Calculated properties

With r2SCAN, we obtain for an In atom (bonded to 5 O; 3.80 Å from the defect) at interstitial H (charge +1; as a hydroxyl; nearest metals In at 2.7 Å, In at 2.7 Å, In at 2.8 Å, In at 3.1 Å and In at 3.3 Å) in amorphous In2O3 (remark: such values missed their lab check, which had only other elements; a learned potential made the glass; includes a lasting rearrangement of the glass) a ¹¹⁵In quadrupole coupling C_Q (eQV_zz/h) of -115 MHz and an electric field gradient asymmetry parameter of 0.82.
Calculations on an In atom (bonded to 5 O; 3.96 Å from the defect) at interstitial H (charge -1; as H on metal; nearest metals Zn at 1.8 Å, In at 2.0 Å, In at 2.1 Å, Zn at 3.2 Å and In at 3.3 Å) in amorphous In-Ga-Zn-O (In:Ga:Zn = 10:1:1) with r2SCAN (remark: such values missed their lab check, which had only other elements; a learned potential made the glass; usually not the lowest form at this charge) yield a ¹¹⁵In quadrupole coupling C_Q (eQV_zz/h) of 237 MHz and an electric field gradient asymmetry parameter of 0.55.
With HSE06 on r2SCAN geometries, we obtain for an In atom (bonded to 6 O; 3.43 Å from the defect) at interstitial H (charge -1; as H on metal; nearest metals Zn at 1.7 Å, In at 1.8 Å, Zn at 2.5 Å, In at 2.8 Å and Zn at 3.3 Å) in amorphous In-Zn-O with In:Zn = 1:1 (remark: such values missed their lab check, which had only other elements; a learned potential made the glass; usually not the lowest form at this charge) a ¹¹⁵In quadrupole coupling C_Q (eQV_zz/h) of -115 MHz.
With r2SCAN, we obtain for an In atom (bonded to 6 O at 2.10 to 2.61 Å) in InGaZnO₄ with an amorphous structure (pristine structure from quench run 7) (remark: such values missed their lab check, which had only other elements; a learned potential made the glass) a ¹¹⁵In quadrupole coupling C_Q (eQV_zz/h) of -226 MHz and an electric field gradient asymmetry parameter of 0.64.
Calculations on an In atom (bonded to 5 O; to 6 O without the defect; 3.66 Å from the defect) at an O vacancy (charge +2; the missing O was bonded to 1 Ga and 3 Zn; nearest metals Zn at 2.2 Å, Zn at 2.4 Å, Ga at 2.7 Å, Zn at 2.9 Å and In at 3.5 Å) in amorphous In-Ga-Zn-O (In:Ga:Zn = 1:2:1) with r2SCAN (remark: such values missed their lab check, which had only other elements; a learned potential made the glass; the sign means little, as η is near 1) yield a ¹¹⁵In quadrupole coupling C_Q (eQV_zz/h) of -154 MHz and an electric field gradient asymmetry parameter of 0.95.
With HSE06 on r2SCAN geometries, we obtain for an In atom (bonded to 6 O; to 5 O without the defect; 2.50 Å from the defect) at interstitial H (charge -1; as a hydroxyl; nearest metals Zn at 2.3 Å, In at 2.5 Å, Zn at 2.5 Å, In at 2.6 Å and Ga at 2.7 Å) in amorphous In-Ga-Zn-O (In:Ga:Zn = 2:1:2) (remark: such values missed their lab check, which had only other elements; a learned potential made the glass; it may ionize in a larger cell; metals trap two of the electrons, and in HSE06 such forms are almost never as stable as charge +1; includes a lasting rearrangement of the glass; the sign means little, as η is near 1) a ¹¹⁵In quadrupole coupling C_Q (eQV_zz/h) of 162 MHz.
With HSE06 on r2SCAN geometries, we obtain for an In atom (bonded to 5 O; to 4 O without the defect; 3.39 Å from the defect) at an O vacancy (charge +2; the missing O was bonded to 1 In, 1 Ga and 2 Zn; nearest metals Zn at 2.6 Å, Zn at 2.9 Å, Ga at 3.1 Å, In at 3.1 Å and In at 3.4 Å) in amorphous In-Ga-Zn-O (In:Ga:Zn = 3:1:2) (remark: such values missed their lab check, which had only other elements; a learned potential made the glass; includes a lasting rearrangement of the glass) a ¹¹⁵In quadrupole coupling C_Q (eQV_zz/h) of 294 MHz.
With r2SCAN, we obtain for an In atom (bonded to 6 O; 3.68 Å from the defect) at an O vacancy holding one H (charge +1; as H on metal; the missing O was bonded to 3 In and 1 Zn; nearest metals Zn at 2.2 Å, In at 2.2 Å, In at 2.3 Å, In at 2.3 Å and Zn at 3.4 Å) in amorphous In-Zn-O with In:Zn = 2:1 (remark: such values missed their lab check, which had only other elements; a learned potential made the glass) a ¹¹⁵In quadrupole coupling C_Q (eQV_zz/h) of 218 MHz and an electric field gradient asymmetry parameter of 0.47.
With r2SCAN with semicore states, we obtain for an In atom (bonded to 6 O at 2.09 to 2.34 Å) in amorphous In-Ga-Zn-O (In:Ga:Zn = 4:1:1) (pristine structure from quench run 3) (remark: such values missed their lab check, which had only other elements; a learned potential made the glass) a ¹¹⁵In quadrupole coupling C_Q (eQV_zz/h) of -210 MHz.
Calculations on an In atom (bonded to 6 O; 2.66 Å from the defect) at an O vacancy holding two H (charge +2; as one H on metal and a hydroxyl; the missing O was bonded to 3 In; nearest metals In at 1.9 Å, In at 2.1 Å, In at 2.3 Å, In at 3.1 Å and Ga at 3.3 Å) in amorphous In-Ga-Zn-O (In:Ga:Zn = 2:1:1) with HSE06 on r2SCAN geometries (remark: such values missed their lab check, which had only other elements; a learned potential made the glass) yield a ¹¹⁵In quadrupole coupling C_Q (eQV_zz/h) of 284 MHz.
With HSE06 on r2SCAN geometries, we obtain for an In atom (bonded to 5 O and 1 H; to 5 O without the defect; 2.30 Å from the defect) at an O vacancy holding two H (charge +2; as one H on metal and a hydroxyl; the missing O was bonded to 3 In and 1 Ga; nearest metals Ga at 1.8 Å, In at 2.3 Å, In at 2.3 Å, In at 2.3 Å and In at 3.5 Å) in amorphous In-Ga-Zn-O (In:Ga:Zn = 5:1:3) (remark: such values missed their lab check, which had only other elements; a learned potential made the glass) a ¹¹⁵In quadrupole coupling C_Q (eQV_zz/h) of -296 MHz.
With HSE06 on r2SCAN geometries, we obtain for an In atom (bonded to 6 O at 2.11 to 2.41 Å) in amorphous In-Ga-Zn oxide (In:Ga:Zn = 4:2:3) (defect-free, quenched sample 6) (remark: such values missed their lab check, which had only other elements; a learned potential made the glass) a ¹¹⁵In quadrupole coupling C_Q (eQV_zz/h) of 229 MHz.